Simulation summary

The reaction [CHO2]* + Ru(EtCp)2 → EtCp* + [CHO2]Ru(EtCp) (Ru(EtCp)2 = bis(ethylcyclopentadienyl)ruthenium) at a full inhibitor layer of HCOOH (bound by HCOOH + OH* → CHO2* + H2O; 4.1 per nm²), less one molecule per cell, on amorphous SiO2 surface bearing 4.1 OH groups per nm² (surface cell area 1.45 nm², p = 10 Pa) was studied in transition-state theory on HSE06-D3(BJ)//r²SCAN+rVV10 (remark: not checked against measurements; from a constrained structure, not a true saddle; one patch of a glass that a learned potential made; the constraint may raise the top; the slab has a lower form; with estimated vibrations), where its log10(k/s⁻¹) from the adsorbed state at 250 °C equals -25.5.
Within transition-state theory on optB88-vdW//r²SCAN+rVV10, the reaction [C2H6N]* + Ru(chd)(CO)3 → [C2H6N]Ru(chd)(CO)2* + CO (Ru(chd)(CO)3 = tricarbonyl(1,3-cyclohexadiene)ruthenium) at a full inhibitor layer of bis(dimethylamino)dimethylsilane (bound by SiMe2(NMe2)2 → SiC4H12N* + C2H6N*; 1.1 per nm²), less one molecule per cell, on bare TiN(100) (1.78 nm² cell, gas at 10 Pa) (remark: not checked against measurements; from a constrained structure, not a true saddle; with estimated vibrations) is found to have a log10(k/s⁻¹) from the adsorbed state at 250 °C of -7.9.